First-principles data

When a neutral vacant Cu site in sulvanite-type TaCu₃Te₄ (copper chemical potential at its upper limit) is calculated with r2SCAN+rVV10, the formation energy is 0.97 eV.
We ran r²SCAN on a neutral vacant Mg site in Mg₃Rh₂Cd₃ intermetallic (space group R3m) (magnesium chemical potential at its upper limit) and found that its formation energy is -0.06 eV.